Calculated properties

r2SCAN run on Sn7Ir2Ru (space group Fmm2, orthorhombic) finished: resistivity × MFP, worst axis = 42.2 ×10⁻¹⁶ Ω m²
r2SCAN+U run on Li2NiTiO4 (space group P2/m) finished: electron effective mass = 1.90 m_0
r2SCAN run on Hf5Cu3 (space group P4/mmm) finished: average interband contribution to Im(ε) in the 800–2500 nm range = 39
r2SCAN run on Al2Ca3Ge3 (space group Cmcm, orthorhombic) finished: average QTAIM charge of Ca = 1.35 e, average QTAIM charge of Al = 1.36 e, average QTAIM charge of Ge = -2.26 e
r2SCAN run on PaGeO4F (space group C2/m, monoclinic) finished: calculated direct gap E_g^dir = 3.41 eV, calculated fundamental gap including spin–orbit effects = 3.27 eV
r2SCAN with spin–orbit coupling run on Li2AgBr3 (space group Imm2) finished: r2SCAN gap with SOC = 3.33 eV
r2SCAN with spin–orbit coupling run on GaGeBr3 (space group Cmcm, orthorhombic) finished: spin-splitting energy ΔE (VB) = 0.00 meV, valence-band spin-splitting constant = 0.00 eV Å, magnitude of the conduction-band spin splitting = 0.00 meV, conduction-band spin-splitting coefficient α = 0.00 eV Å
r2SCAN run on SrY2S4 (space group I-42d) finished: m_h* (ab plane) = 0.84 m_0, effective mass of holes in the c direction = 5.2 m_0
r2SCAN+U+rVV10 run on Rb2VCl4 (space group I4/mmm) finished: minimum vanadium–chlorine bond distance d_min = 2.47 angstrom, minimum rubidium–chlorine bond distance d_min = 3.23 angstrom
r2SCAN run on V2IrSi (space group Immm), 193Ir Mössbauer spectrum finished: Ir isomer shift δ (vs. Ir metal) = 0.49 mm/s
r2SCAN run on Sc12Ni6P (space group Im-3) finished: elastic constant C11 = 131 GPa, elastic constant C12 = 57.3 GPa, elastic constant C44 = 28.4 GPa
r2SCAN run on KSrAsO4·8H2O (space group I41md, tetragonal) finished: electron eff. mass (ab plane) = 0.56 m_0, m_e* along c = 0.55 m_0